Crystal  Space group  Theory  Remark  Relative energy E$_{rel}$ vs. the CuPt-type polymorph [meV per atom]
MnFe  Pm-3m  RPA@PBEsol  doubtful: it includes the strain energy of another functional's geometry  -51.17